crystal  system  theory  remark  oxygen-17 quadrupolar coupling C_Q [MHz]
a-InGaZnO₄ (cooling rate 270 K/ps)  O atom (bonded to 1 In and 2 Ga at 1.81 to 2.27 Å), defect-free, quenched sample 3  HSE06 on r²SCAN geometries  such values missed their lab check; a learned potential made the glass  4.86